Calculated properties

[PBE] Hf2Ti2CN3 in R3m: formation energy from the elements = -1.53 eV atom⁻¹
[LDA] 2H delafossite copper gallium oxide (remark: doubtful: it includes the strain energy of another functional's geometry): formation energy from the elements = -1.53 eV atom⁻¹
[RPBE] tantalum(V) oxide in Pbam, No. 55 (remark: doubtful: it includes the strain energy of another functional's geometry): formation energy from the elements = -2.71 eV atom⁻¹; vs measured: Ta2O5 (phase not stated): formation enthalpy = -2062 kJ/mol, or -3.0528 eV/atom
[PET-OMAD-S (machine-learned potential)] Ti4Ta3VC8 in C2/m: formation energy from the elements = -0.84 eV atom⁻¹
[r2SCAN] ScAgTi2O6 in I-42m: formation energy from the elements = -2.87 eV atom⁻¹
[PBE+U] CsCoSn3O8 in Cm, No. 8: formation energy from the elements = -1.90 eV atom⁻¹
[PBE] Fe6GaBi in P-6m2, No. 187: formation energy from the elements = 0.16 eV atom⁻¹
[PET-MAD-S 1.6 (machine-learned potential)] BaMgF2Cl2 in R-3m, No. 166: formation energy from the elements = -2.75 eV atom⁻¹
[MACE-MPA-0 (machine-learned potential)] CaSrZr2O6 in Amm2: formation energy from the elements = -3.32 eV atom⁻¹
[MACE-MPA-0 (machine-learned potential)] bismuth trioxide in P42/mcm, No. 132: formation energy from the elements = -1.26 eV atom⁻¹; vs measured: Bi2O3 (P21/c): formation enthalpy = -573.9 kJ/mol
[r²SCAN+D3(BJ)] Sn5S7Se3 in P3m1, No. 156, P3m1 order with 10% unlike pairs: formation energy from the elements = -0.55 eV atom⁻¹
[PBEsol] Sr2HfTiO6 in P4/mmm, No. 123: formation energy from the elements = -3.36 eV atom⁻¹